LaCu3Ta2Tc2O12 (Pn-3)
functional: r2SCAN+U
net spin moment: 0.00 μB/atom

Ag5S3 (#14)
functional: r2SCAN+rVV10
density ρ: 6.84 g/cm^3
E_hull (compound itself excluded from the hull): 29 meV per atom
atomization energy per atom: 3.21 eV atom⁻¹